Calculations on C8H7NSe2 [P2_1] with r²SCAN+D4 yield a direction-averaged hole mass mh (harmonic mean) of 4.635 mₑ.